{"formula": "BiF⁺ + F + 2e⁻ channel in electron ionization of gaseous BiF2", "xc": "ωB97M-V//ωB97X-D3(BJ)", "remark": "not checked against measurements", "reaction threshold energy from thermochemistry at 0 K [eV]": 12.15}
{"formula": "a free-standing (001) film of 10 cation layers cut from rutile (P42/mnm) TiO2", "case": "2×2 cell, with 4 H2O taken up on each face per 84 Å² cell", "xc": "r2SCAN on r2SCAN+rVV10 geometries", "remark": "the same calculation in r2SCAN+rVV10 missed its lab check", "surface energy σ (mean of both faces, relative to the crystal and free H2O at 0 K) [J/m^2]": 0.3, "adsorption energy per H2O relative to the bare film (negative if favorable) [eV]": -1.425}
{"formula": "gas-phase ion-pair formation e⁻ + AlMeCl → AlCl⁺ + CH3⁻ + e⁻", "xc": "B2GP-PLYP-D3(BJ)//ωB97X-D3(BJ)", "remark": "not checked against measurements", "reaction threshold energy from thermochemistry at 0 K [eV]": 10.62}
{"formula": "Si0.5Ge0.5(100)-(2×1), with one F on each dimer atom", "case": "etch step (*Si)2SiF2 + HF(g) → (*Si)SiF3 + *SiH (HF breaking the Si-Si back bond; once the site has reacted with 1 F2), at the Si that starts bonded to F at 1.59, F at 1.59, Si at 2.33 and Si at 2.34 Å, whose 2.34 Å bond breaks, 1.22 nm² cell", "xc": "RPBE//r2SCAN+rVV10", "remark": "r2SCAN+rVV10 missed its lab check on barriers; one random arrangement of the alloy", "activation energy from the adsorbed state [eV]": 1.49, "relative TS energy (separated reactants = 0) [eV]": 1.47, "reverse activation energy [eV]": 2.24}
{"formula": "gas-phase dissociation SiCl2(C2H4)⁻ (rearranged) → SiCl(C2H4)⁻ + Cl", "xc": "ωB97M-V//ωB97X-D3(BJ)", "remark": "not checked against measurements", "energy change on dissociation at 0 K [eV]": 2.94}
{"formula": "reaction RuCp(CO)* → Ru(Cp)* + CO* on Ru(10-15)", "xc": "rev-vdW-DF2", "remark": "this method puts whole depositions too far uphill", "reaction energy at infinite separation of the adsorbed species [eV]": -0.18}
{"formula": "Ir", "sg": "Fm-3m", "case": "free-standing 1.78 nm thick (111) film, 8-atomic-layer slab, ordered F adsorption on the top side at a coverage of 7.8 × 10¹⁴ atoms/cm², conduction along [10-1] at 300 K", "xc": "r2SCAN meta-GGA", "remark": "not checked against measurements", "ballistic conductance per width G/W at -0.2 eV relative to the Fermi level [G₀/nm]": 34.0, "ballistic conductance per width G/W at -0.1 eV relative to the Fermi level [G₀/nm]": 33.5, "ballistic conductance per width G/W at +0.1 eV relative to the Fermi level [G₀/nm]": 32.3, "ballistic conductance per width G/W at +0.2 eV relative to the Fermi level [G₀/nm]": 33.1}
{"formula": "gas-phase reaction Al(CH3CH(CH2)CH3)2Cl → Al(CH3CH(CH2)CH3)(CH3)Cl + CH3CHCH2", "xc": "optB88-vdW//PBE0-D3(BJ)", "remark": "the same calculation in ωB97M-V missed its lab check on main-group barriers", "enthalpy barrier at 298 K for one step [kJ/mol]": 128.3}
{"formula": "SiCl3F(a) → SiCl2F(a) + Cl(a) on the Si-terminated (111) face of TiSi2, Strukturbericht C54", "xc": "rev-vdW-DF2", "remark": "not checked against measurements", "reaction energy at infinite separation of the adsorbed species [eV]": -0.62}
{"formula": "amorphous phase of In-Ga-Zn-O with 1:1:4 cation stoichiometry", "case": "O atom (bonded to 1 In and 3 Zn; 3.87 Å from the defect) at interstitial H (charge -1; as a hydroxyl; nearest metals Ga at 2.4 Å, Zn at 2.5 Å, Zn at 2.6 Å, Ga at 2.8 Å and Ga at 3.0 Å)", "xc": "LAK on r2SCAN geometries", "remark": "such values missed their lab check; a learned potential made the glass; it may ionize in a larger cell; metals trap two of the electrons, and in HSE06 such forms are almost never as stable as charge +1", "¹⁷O NMR quadrupolar coupling parameter C_Q [MHz]": 1.66}
{"formula": "polar orthorhombic (Pca21) Hf0.5Zr0.5O2 with Y on 6.25% of the cation sites, Ga on 6.25% of the cation sites and compensating vacancies on 3.12% of the O sites", "case": "stress-free, one quasi-random Hf14Zr14Y2Ga2O62 cell", "xc": "r2SCAN+rVV10", "remark": "not checked against measurements", "unit-cell parameter a [Å]": 5.252, "b-axis lattice parameter [Å]": 5.044, "c-axis lattice constant [Å]": 5.094}
{"formula": "WF6 in the solid state", "case": "molecular crystal, orthorhombic, sp. gr. Pnma, 4 f.u. per unit cell", "xc": "rev-vdW-DF2", "remark": "this method missed its lab check on differences between like compounds; probably too high, as the crystal has no thermal expansion or disorder; the volume may be wrong, to judge by measurements", "entropy change from crystal to vapour at 298 K and a pressure of 1 bar [J/(mol K)]": 153}
{"formula": "gas-phase dissociation iPrCp⁺ (rearranged) → C5H4⁺ (SMILES [C]1C=CC=C1) + iPr", "case": "parent molecule: isopropylcyclopentadienyl radical", "xc": "ωB97M-V//ωB97X-D3(BJ)", "remark": "not checked against measurements", "energy change on dissociation at 0 K [eV]": 5.87}
{"formula": "isolated neutral P–Sc diatomic system", "case": "most stable electronic state found, E = 0 for the dissociated atoms", "xc": "scalar-relativistic ωB97M-V", "remark": "not checked against measurements", "E_int at R = 1.6 Å [eV]": 3.897, "E_int at R = 1.8 Å [eV]": -0.413, "E_int at R = 2 Å [eV]": -2.104}
{"formula": "the gas-phase dissociation SbClBr2 → SbBr2 + Cl", "xc": "ωB97M-V//ωB97X-D3(BJ)", "remark": "not checked against measurements", "dissociation energy at 0 K [eV]": 3.27}
{"formula": "amorphous WO3 slab with a surface OH density of 4.1 per nm², modeling the native oxide on tungsten", "case": "reaction O-[C4H13NSi]* + MoO2Cl2 → O-MoOCl2(O[C4H13NSi])* at a full inhibitor layer of bis(dimethylamino)dimethylsilane (bound by SiMe2(NMe2)2 + 2 H* → SiC4H13N* + C2H7N; 2.0 per nm²), less one molecule per cell,, 1.46 nm² slab cell, gas phase at 10 Pa", "xc": "transition-state theory on HSE06-D3(BJ)//r2SCAN+rVV10", "remark": "not checked against measurements; one patch of a glass that a learned potential made; with estimated vibrations", "log10 of the rate constant from the adsorbed state in s⁻¹ at 400 °C": -0.7}
{"formula": "a-InZnO (In:Zn = 1:2)", "case": "In atom (neighbours O at 2.06, 2.08, 2.17, 2.20 and 2.23 Å; nearest metal Zn at 2.90 Å), quenched sample no. 2, free of defects", "xc": "r2SCAN meta-GGA", "remark": "not checked against measurements; a learned potential made the glass", "In 1s binding energy shift without final-state effects, relative to the In average in the defect-free film [eV]": 0.23}
{"formula": "SiI4 adsorbed on bare Mo(110)", "case": "coverage 0.89 per nm², reacted: split into Si (on Mo) and 4 × I (on Mo), 4 I-Si bonds opened", "xc": "r2SCAN+rVV10", "shortest Si(adsorbate)-Mo(surface) bond length [Å]": 2.47, "shortest I(adsorbate)-Mo(surface) bond length [Å]": 2.79}
{"formula": "the reaction NiCl2* + H* → NiCl* + HCl* on Si-terminated NiSi2(111)", "xc": "harmonic transition-state theory on rev-vdW-DF2", "remark": "this method missed its lab check on barriers", "log10(kf/s⁻¹) at 200 °C, per site at unit coverages": -2.8, "log10(kf/s⁻¹) at 300 °C, per site at unit coverages": 0.1, "log10(kf/s⁻¹) at 400 °C, per site at unit coverages": 2.1, "log10 of the reverse rate coefficient in s⁻¹ per surface site at 300 °C, for unit coverages of the reacting species": 3.1}
{"formula": "V_O near the interface of orthorhombic Hf0.5Zr0.5O2 with its (100) face on amorphous SiO2", "case": "0.3 Å into the orthorhombic Hf0.5Zr0.5O2 from interface 1, at a site bonded to 1 Hf + 1 Si + 1 Zr", "xc": "r2SCAN meta-GGA", "remark": "one site in one model; the same calculation in HSE06 missed its lab check", "ε(+2/0) − E_VBM (orthorhombic Hf0.5Zr0.5O2) [eV]": 3.04, "ε(0/-1) − E_VBM (orthorhombic Hf0.5Zr0.5O2) [eV]": 4.18, "ε(-1/-2) − E_VBM (orthorhombic Hf0.5Zr0.5O2) [eV]": 4.27}
{"formula": "a-InGaZnO4", "case": "O atom (neighbours Ga at 1.86 Å (which has 5 O), Ga at 1.88 Å (4 O), In at 2.31 Å (4 O), In at 2.42 Å (6 O); 3.77 Å from the defect) at an O vacancy (charge 0; the missing O was bonded to 3 In and 1 Zn; nearest metals In at 1.7 Å, Zn at 1.7 Å, In at 2.3 Å, In at 2.6 Å and Ga at 3.6 Å), broadening of 1 eV, energy axis shifted so the ZnO peak matches experiment", "xc": "LAK with a full core hole on r2SCAN geometries", "remark": "not checked against measurements; a learned potential made the glass", "X-ray absorption cross-section σ at O K-edge peak 1 of 2 [Mb]": 1.18, "O K-edge absorption cross section at the 2nd of 2 peaks [Mb]": 0.68}
{"formula": "amorphous In-Ga-Zn oxide (In:Ga:Zn = 3:1:1)", "case": "Ga atom (neighbours O at 1.84, 1.87, 1.87, 1.98 and 2.20 Å; nearest metal Ga at 2.96 Å), defect-free, quenched sample 2", "xc": "r2SCAN ΔSCF", "remark": "not checked against measurements; a learned potential made the glass", "Ga 2p binding energy relative to the average for gallium in the defect-free film [eV]": 0.11}
{"formula": "Rh6 supported on trimethylsilylated α-cristobalite SiO2(101) with OSiMe3 and OH surface densities of 2.4 and 2.4 nm⁻², respectively", "case": "putative global minimum, unreacted with the surface", "xc": "GGA-PBEsol", "remark": "the same calculation in r2SCAN+rVV10 missed its lab check; an atom lies within the surface; may include a change of the surface itself; includes the cost of raising sunken adatoms to the surface; rests on an intact structure that is metastable against reacting with the surface", "binding energy per atom relative to isolated adatoms (positive = bound) [eV]": 1.45, "adatom detachment energy (one atom, final state an isolated adatom) [eV]": 1.98}
{"formula": "tetragonal (P42/nmc) ZrO2 with Y on 6.25% of the cation sites and compensating vacancies on 1.56% of the O sites", "case": "clamped to the polar phase's (111) plane at -3% biaxial strain, in its own lowest orientation, one quasi-random Zr30Y2O63 cell", "xc": "r2SCAN+rVV10", "remark": "the tetragonal cell is distorted, and is tetragonal only on average", "average Bader charge per Y atom [e]": 2.26, "average Bader charge per Zr atom [e]": 2.69, "average Bader charge per O atom [e]": -1.35}